First-principles data

compound, functional, dh [pC/N], minimum principal converse piezoelectric coefficient d with the field along the polar axis [pC/N], largest shear component of the piezoelectric tensor dij [pC/N], highest piezoelectric coupling k² for thickness-shear vibration [%]
B4 magnesium selenide, r²SCAN, 0.7, -4.7, 13.4, 5.7